Computed values

[DFT (PBEsol)] CsSnH (P2_1/m, monoclinic): bulk modulus = 12 GPa
[DFT-LDA] ZnZrNi2 (P4/mmm, tetragonal): volume per atom = 13.3 Å³/atom
[DFT (PBEsol)] Ti3WPd2 (Cmmm, orthorhombic), at a pressure of 3 GPa (remark: without LO-TO splitting): top zone-centre optical mode = 268 cm^-1
[rSCAN] RhRu2Al3 (P4/mmm, tetragonal): calculated band gap = 0.00 eV
[SevenNet-0 (machine-learned potential)] RbKNa2SeS (Imm2): bulk modulus = 19 GPa
[hybrid DFT (HSE06)] HgPbSe2 (P-4m2), +2% biaxial strain in the (110) plane: calculated smallest valence-to-conduction band gap at the same k-point = 1.281 eV, strain-induced change in total energy = 1.880 meV/atom, average in-plane stress (tensile positive) = 0.435 GPa
[optPBE-vdW] TiHf2Ge6 (C222): E_f = -0.37 eV per atom
[AM05] Pb2CdSnSe4 (R3m, rhombohedral): calculated smallest valence-to-conduction band gap at the same k-point = 0.316 eV
[rVV10] ordered TaTe0.25Se1.75 (P3m1, trigonal): electronic density of states near the Fermi level (within about 0.4 eV) = 0.535 states/eV per atom, shear modulus (VRH average) = 25.11 GPa, Hill-averaged Young's modulus = 62.29 GPa, Γ-point frequency of the computational cell's topmost phonon branch = 244.3 cm^-1, Voigt-Reuss-Hill Poisson ratio ν_VRH = 0.240
[DFT (PBEsol)] TaRu2Ti (Fm-3m, cubic): electronic density of states near the Fermi level (within about 0.2 eV) = 0.942 states/eV per atom, mean Fermi velocity ⟨vF⟩ = 3.291 10⁵ m/s, intraband plasma frequency ωp (isotropic average) = 5.068 eV, product of resistivity and electron mean free path, averaged over directions = 9.395 10⁻¹⁶ Ω m²
[DFT (PBEsol)] Al3PBi2 (P3m1, trigonal): E_f = -0.01 eV per atom
[QSGW] In2Ga2P3As (Fmm2): calculated band gap = 1.74 eV